When an O atom (bonded to 3 In and 1 Zn at 1.93 to 2.20 Å) in amorphous In-Zn oxide (In:Zn = 2:1) (defect-free, quenched sample 5) is calculated with HSE06 on r2SCAN geometries (remark: such values missed their lab check; a learned potential made the glass), the ¹⁷O quadrupole coupling C_Q (eQV_zz/h) is 0.79 MHz.
When an O atom (bonded to 2 In and 2 Zn at 2.03 to 2.17 Å) in amorphous indium zinc oxide with an atomic In:Zn ratio of 1:5 (non-defective cell, melt-quench realization 4) is calculated with DFT (r2SCAN) (remark: such values missed their lab check; a learned potential made the glass), the ¹⁷O quadrupole coupling C_Q (eQV_zz/h) is 2.64 MHz and the quadrupolar asymmetry parameter η<sub>Q</sub> is 0.69.